First-principles data

Task: estimate the r²SCAN result for the (V<sub>Ge</sub>–C<sub>Si</sub>) defect complex in zinc-blende SiGe (ordered compound, not a random alloy, M<sub>tot</sub>(q = -1) = 1 μB, M<sub>tot</sub>(q = -2) = 0 μB) (remark: the same atoms are lower as another defect; such values missed their lab check).
Answer: relaxation energy (charge -1, from the geometry of charge -2) 0.14 eV, Huang Rhys factor (charge -1, from the geometry of charge -2) 5.9, effective phonon energy (charge -1, along the -1/-2 configuration coordinate) 24 meV, relaxation energy (charge -2, from the geometry of charge -1) 0.11 eV, Huang Rhys factor (charge -2, from the geometry of charge -1) 5.0 and effective phonon energy (charge -2, along the -1/-2 configuration coordinate) 21 meV

Task: estimate the rev-vdW-DF2 result for SiH(CH<sub>3</sub>)<sub>3</sub> on Ir(111) + 2.5 Me-amd/nm² precoverage (1.61 nm² cell, Me-amd: N,N'-dimethylacetamidinate).
Answer: longest C-Si bond length within the adsorbate 1.89 Å and Si-H bond length within the adsorbate 1.51 Å

Task: estimate the PBEsol on r2SCAN geometries result for iridium interstitial in amorphous HfAl<sub>2</sub>O<sub>5</sub> (net charge -1, Fermi energy at midgap, cell average over ground-state sites) (remark: not checked against measurements; a learned potential made the glass; the glass settled further in some cells).
Answer: solution energy (against bulk Ir) 4.17 eV and solution energy (against a free Ir atom) -4.20 eV

Q: What does optB88-vdW//rev-vdW-DF2 give for the elementary step CH<sub>3</sub>CH<sub>2</sub>I* → CH<sub>3</sub>CHI* + H* on Cl-covered Rh(111) with 6.0 preadsorbed Cl atoms per nm² (1.01 nm² surface supercell) (remark: the same calculation in rev-vdW-DF2 missed its lab check on clean surfaces' barriers)?
A: The activation barrier from the adsorbed reactant is 1.08 eV and the reverse activation barrier from the separately adsorbed products is 0.69 eV.

Q: What does RPBE//rev-vdW-DF2 give for O<sub>2</sub> coadsorbed with EtCp on Ru(10-15) (EtCp preadsorbed at 1.8 nm⁻²) (1.69 nm² surface supercell) (remark: the same calculation in rev-vdW-DF2 missed its lab check on clean surfaces; an adsorbed state may be short-lived; it may split as it lands)?
A: The adsorption energy (negative if bound) is -1.38 eV.

Q: What does r2SCAN+rVV10 give for the etch step (*N)3Si(NH2) + HF(g) + NH3(g) → (*N)2SiF(NH2) + *NH + NH3(g) (HF breaking the Si-N back bond, with NH3 as the proton's relay) on β-Si<sub>3</sub>N<sub>4</sub>(10-10) (NH<sub>2</sub>: 4.5 nm⁻², NH: 4.5 nm⁻²) (1.32 nm² supercell) (remark: not checked against measurements)?
A: The co-adsorption energy of both molecules before reaction (negative if bound) is -1.47 eV, the reaction energy (from the separated reactants to the separated products) is -0.60 eV and the reaction energy (from the separated reactants to the separated products, at the best site found) is -0.85 eV.

Q: What does r2SCAN+rVV10 give for (0001)-oriented wurtzite AlN between shorted (110)-oriented tungsten electrodes (8 cation planes thick, bcc W strained to fit the film, abrupt single-domain model, polarized from bottom to top, with one N vacancy in the layer of cation plane 2 from the bottom, one per 42 Å², neutral cell) (remark: not checked against measurements)?
A: The distance from the emptied site to the nearest N (after relaxation) is 2.89 Å and the distance from the emptied site to the nearest Al (after relaxation) is 1.82 Å.

Q: What does GGA-PBEsol give for the band of the skeletal bend at C bonded to three C and Ru (mixed with the rock of CH3 bonded to C; the highest in wavenumber of 3 such; one mode per cell) at the reacting site after the step Ru(dmbd)(CO)3 → Ru(dmbd)(CO)2* + CO* (dmbd = 2,3-dimethylbutadiene) on bare molybdenum (110) substrate (1.1 nm² supercell) (remark: such values missed their lab check in r2SCAN+rVV10; the product may have lower forms)?
A: The harmonic wavenumber is 589 cm-1.

Q: What does rev-vdW-DF2//r2SCAN+rVV10 give for the reaction O-H* + AlMe3 → O-AlMe2* + CH4 (first ligand exchange) on hydroxylated bixbyite Y<sub>2</sub>O<sub>3</sub>(111) surface with a bridging OH density of 3.1 nm⁻² (surface cell area 1.94 nm²) (remark: r2SCAN+rVV10 missed its lab check on barriers; a lower path may exist)?
A: The activation barrier (from the adsorbed state) is 1.26 eV, the transition-state energy (relative to the separated reactants) is -1.13 eV and the reverse barrier (from the adsorbed products) is 0.87 eV.

Q: What does rev-vdW-DF2 give for Al(N(CH3)2)3 adsorbed on Al/Ni-terminated NiAl(110) precovered with 3.0 (Cp) per nm² (1.64 nm² surface supercell) (remark: this method missed its lab check on clean surfaces)?
A: The adsorption energy (negative if bound) is -0.82 eV.

Q: What does r2SCAN+rVV10//rev-vdW-DF2 give for SiF<sub>3</sub>N(CH<sub>3</sub>)<sub>2</sub> adsorbed on RhSi(011) (MnP type, b < a < c setting) with Si termination (remark: the same calculation in rev-vdW-DF2 missed its lab check on binding energies)?
A: The harmonic free energy of adsorption at 10 Pa (200 °C) is 0.29 eV.

Q: What does PBEsol on HSE06 geometries give for the (Sn<sub>Hf</sub>–Si<sub>Hf</sub>) defect complex in baddeleyite-type hafnium dioxide (charge +1, spin 1/2, about C1 symmetry, nucleus: O with 1 O at 2.14 Å and 3 Hf at 2.14 to 2.18 Å, with the most spin)?
A: The isotropic ¹⁷O hyperfine coupling a is -51.1 MHz, the axial ¹⁷O hyperfine coupling b (A∥ = a + 2b) is -80.2 MHz, the quadrupole coupling eQVzz/h of ¹⁷O is -6.69 MHz and the net spin on the atom (in its Voronoi cell) is 0.506 electrons.

Q: What does r²SCAN give for orthorhombic antipolar Hf<sub>0.5</sub>Zr<sub>0.5</sub>O<sub>2</sub> (space group No. 61, Pbca) containing aluminum on 3.12% and phosphorus on 3.12% of its cation sites (zero pressure, one Hf<sub>15</sub>Zr<sub>15</sub>AlPO<sub>64</sub> SQS) (remark: not checked against measurements)?
A: The shortest edge of the pseudocubic cell is 5.024 Å, the middle edge of the pseudocubic cell is 5.082 Å and the longest edge of the pseudocubic cell is 5.244 Å.

Task: estimate the r2SCAN ΔSCF on HSE06 geometries result for a Si atom (bonded to 3 N at 1.70 to 1.77 Å and 1 Se at 2.30 Å; bonded to the added Se; 2.1 Å into the amorphous Si3N4 from the interface at the metal face (0001) of Al0.25Ga0.75N) at an N dangling bond (backed by two Si and one Al) with Se in place of the N (charge +2; 1.4 Å into the amorphous Si3N4 from the interface at the metal face (0001) of Al0.25Ga0.75N) in a stack of Si<sub>3</sub>N<sub>4</sub> on the polar planes of Al<sub>0.25</sub>Ga<sub>0.75</sub>N (remark: atoms' shifts narrowly missed their lab check; one small model of the interface; includes a wider rearrangement of the stack; its carriers may lie in a trap of the stack's own; a bond of the stack has broken; the frozen core made Si's shifts 12% too large in test molecules).
Answer: core-level Si 2p binding-energy shift (relative to the same atom without the defect) 0.33 eV

Q: What does r2SCAN+rVV10 give for the Sn monomer on monolayer MoTe<sub>2</sub> (adsorbed without reacting with the surface) (remark: this method missed its lab check)?
A: The binding energy against the free atom (positive if bound) is 1.20 eV.

Task: estimate the r2SCAN+rVV10 result for a surface Ge atom (bonded to 3 Ge, and to Si of the adsorbate; 0.5 Å below the adsorbate-free surface's top heavy atom; one of 2 alike) beside the adsorbed product of the step Si2Cl6 → SiCl3* + SiCl3* (SiCl3 = trichlorosilyl) on Ge(100)-p(2×2) (clean, buckled dimers) (at a coverage of 0.78/nm²) (remark: the product may have lower forms).
Answer: shortest bond length Ge-Ge 2.47 Å, longest bond length Ge-Ge 2.51 Å and bond length Ge-Si (to the adsorbate) 2.37 Å

Task: estimate the HSE result for B on C's site next to Cl on C's site in 4H-SiC (P63mc) (4H polytype, charge -1, spin 1/2, on the hexagonal site of C and the quasi-cubic site of C, about C1 symmetry, nucleus: Si with 4 C at 1.88 to 1.90 Å and 1 Si at 2.65 Å, 2.65 Å from the atom with the most spin) (remark: rough, as it's sensitive to the k-mesh; the isotropic part lacks core polarization).
Answer: principal ²⁹Si hyperfine value (smallest in size) -26.7 MHz, principal ²⁹Si hyperfine value (middle in size) -26.8 MHz and principal ²⁹Si hyperfine value (largest in size) -30.3 MHz

Q: What does r2SCAN on HSE06 geometries give for Li on Al's site next to interstitial H in wurtzite AlN (P63mc) (charge +1, spin 1, about Cs symmetry, nucleus: Li with 4 N at 1.90 to 2.16 Å, 1 H at 1.91 Å and 3 Al at 2.50 to 2.54 Å, part of the defect, 2.03 Å from the atom with the most spin) (remark: the ground state is unsure)?
A: The isotropic ⁷Li hyperfine coupling a is 2.44 MHz, the axial ⁷Li hyperfine coupling b (A∥ = a + 2b) is 2.15 MHz, the quadrupole coupling eQVzz/h of ⁷Li is 0.24 MHz and the net spin on the atom (in its Voronoi cell) is 0.076 electrons.

Task: estimate the HSE result for the Be<sub>Si</sub> defect in quartz (silicon dioxide) (P3<sub>2</sub>21) (charge -1, spin 1/2, about C1 symmetry, nucleus: Si with 4 O at 1.61 Å, 4.25 Å from the atom with the most spin).
Answer: net spin on the atom (in its Voronoi cell) 0.001 electrons and net p spin on the atom (in its PAW sphere) 0.001 electrons

Task: estimate the HSE result for F on O's site next to La on Hf's site in HfSiO4 (I41/amd) (in its lowest form at each charge) (remark: not checked against measurements).
Answer: relaxation volume (charge 0) 17.4 Å³, slope of the formation energy with tensile biaxial strain in the (001) plane (charge 0) -317 meV/%, slope of the formation energy with tensile strain under uniaxial stress along [100] (charge 0, minimum over orientations) -164 meV/% and slope of the formation energy with tensile strain under uniaxial stress along [100] (charge 0, maximum over orientations) -137 meV/%

Task: estimate the r2SCAN+rVV10 result for the reaction Si-O + H2 → Si-H + H-O of one molecule with one Si-O bond in La<sub>2</sub>Si<sub>2</sub>O<sub>7</sub> in non-crystalline form (for one 1.63 Å Si–O bond chosen for a low-energy transition state, attacked Si bonded to 4 O, leaving O bonded to 1 Si and 2 La at 99° and 124° to that bond) (remark: this method missed its lab check on reaction energies; a learned potential made the glass; other bonds change too; the search is unsure in glasses with a metal; includes a lasting rearrangement of the glass).
Answer: reaction energy (from the free gas and the empty glass, negative if favourable) 0.51 eV

Q: What does HISS give for O interstitial near the amorphous ZrO<sub>2</sub>/amorphous Al<sub>2</sub>O<sub>3</sub> interface (a-ZrO<sub>2</sub> at 5.3 Å from interface 1, q = +2 with 3 bonded Zr, q = -2 with 3 bonded Zr, Fermi level at E<sub>V</sub> of amorphous ZrO<sub>2</sub>, against gas-phase O<sub>2</sub> molecules) (remark: one site in one model; not converged with the cell's size; its depth differs with its charge; not checked against measurements)?
A: The formation energy (charge -2) is 5.34 eV.

Q: What does r²SCAN give for Co substituting for Al at the coincidence θ-CuAl<sub>2</sub>–TaN interface (Al-terminated CuAl<sub>2</sub>(001), Ta-terminated WC-type TaN(0001)) (substituting for Al 3.6 Å from the interface plane, one solute atom per 1.08 nm², matched at 3:15 surface cells, rotated by 15°, TaN strained by 0.1% and -3.7%) (remark: not checked against measurements; an idealized interface, with no sites tried inside the TaN; a lower, rearranged form isn't counted)?
A: The segregation energy from a substitutional site in bulk CuAl2 (negative if bound) is -0.57 eV.

Task: estimate the HSE result for Re on Sn's site in tetragonal rutile SnO2 (charge +2, spin 1/2, about D2h symmetry, nucleus: Sn with 6 O at 2.04 to 2.17 Å, 3.76 Å from the atom with the most spin, mean of 4 alike) (remark: the isotropic part lacks core polarization).
Answer: principal ¹¹⁹Sn hyperfine value (smallest in size) -81.9 MHz, principal ¹¹⁹Sn hyperfine value (middle in size) -82.8 MHz and principal ¹¹⁹Sn hyperfine value (largest in size) -97.6 MHz

Q: What does BEEF-vdW on rescaled rev-vdW-DF2 geometries give for the H_Ti defect 5.1 Å beneath the Si/Ti-terminated (210) surface of TiSi (axes b < c < a, H sits at the side of the vacancy, whose formation is included) (remark: the same calculation in rev-vdW-DF2 missed its lab check on pure metals)?
A: The substitution energy (H taken from gaseous ½ H2, Ti returned to solid Ti) is 3.44 eV.

Q: What does DD-RSH-CAM give for the Ni<sub>Al</sub> defect in rhombohedral perovskite lanthanum aluminum oxide (remark: this charge state isn't settled)?
A: The distance from the Ni atom to its nearest neighbour, O (charge +1) is 1.88 Å, the displacement of the Ni atom from the lattice site (charge +1) is 0.00 Å, the distance from the Ni atom to its nearest neighbour, O (charge 0) is 1.95 Å, the displacement of the Ni atom from the lattice site (charge 0) is 0.00 Å, the distance from the Ni atom to its nearest neighbour, O (charge -1) is 2.01 Å and the displacement of the Ni atom from the lattice site (charge -1) is 0.00 Å.

Task: estimate the r2SCAN+rVV10 result for the ligand transfer F* + Al(C2H5)3 → C2H5* + AlF(C2H5)2, which hands C2H5 to a top Al atom (originally bonded to 2 O and 2 F) on amorphous Al<sub>2</sub>O<sub>3</sub> with 7.2×10¹⁴ F atoms/cm² (surface unit cell of 1.11 nm²) (remark: not checked against measurements; one patch of a glass that a learned potential made; the surface is metastable, as it has a lower form).
Answer: energy of the most strongly bound state found (relative to the separated reactants) -2.16 eV and reaction energy (from the most strongly bound state found to the separated products) 1.87 eV

Q: What does rev-vdW-DF2 give for F absorbed interstitially beneath the Si-terminated (021) surface of C49 TiSi<sub>2</sub> (axes a < c < b, the most weakly bound atom of an adsorbed layer of 4.9 F atoms/nm² (4 per cell), with the others left on the surface, most stable site up to 2.37 Å deep) (remark: the real surface would probably be partly covered by its own adatoms; metastable, as a structure with a displaced host atom lies over 1 eV lower)?
A: The height of F above the clean surface's top atoms is -2.59 Å, the distance from F to the nearest Si is 1.74 Å, the distance from F to the nearest Ti is 2.09 Å, the distance from F to the nearest other F of the layer is 3.74 Å and the Bader charge of F is -0.98 e.

Task: estimate the r2SCAN+rVV10 result for Nb/1T-SnS<sub>2</sub> monolayer with one upper-face S monovacancy (one Nb atom, no substrate) (remark: not checked against measurements; may not be converged; a trap on the path costs more to leave; from below, a trap on the path costs more to leave).
Answer: barrier to pass through the sheet from where it lands (from above) 0.29 eV and barrier to pass through the sheet from where it lands (from below) 1.12 eV

Q: What does transition-state theory on r2SCAN+rVV10 give for the reaction B-N + HBr → B-Br + H-N of one molecule with one B-N bond in SiBCN glass (H atomic fraction 8%, model stoichiometry Si<sub>28</sub>B<sub>24</sub>N<sub>54</sub>C<sub>8</sub>H<sub>10</sub>) (selected typical bond: 1.44 Å, target B coordination: 2 N and 1 C, leaving N coordination: 2 B and 1 Si, angles to the bond at that N: 98°, 129°) (remark: not checked against measurements; the glass is a bond-switching model; this glass's gap and easiest reactions may be those of defects; may be several orders of magnitude too high; the attacked bond doesn't fully break; no tunnelling or back reaction)?
A: The log10 of the rate constant in s⁻¹ (once the molecule is beside the bond, 25 °C) is 10.1 and the log10 of the rate per bond in s⁻¹ (in equilibrium with the gas at 1 bar, 25 °C) is -36.5.

Q: What does rev-vdW-DF2 give for Ti(N(CH3)2)2Cl2 adsorbed on Al-terminated Al3Ti(110) precovered with 2.9 N(CH3)2 per nm² (1.4 nm² surface supercell) (remark: the layer rearranges into a higher form than its reference, and a lower one may exist)?
A: The Ti-C bond length within the adsorbate is 2.63 Å and the longest Ti-Cl bond length within the adsorbate is 2.61 Å.

Task: estimate the rev-vdW-DF2 result for atomic sulfur adsorbed on the silicon-terminated (021) surface of ZrSi<sub>2</sub> (axis convention c < a < b, Γ_S = 1.6 nm⁻², preferred site).
Answer: largest displacement of a host atom 0.31 Å and strain energy of the host lattice 0.25 eV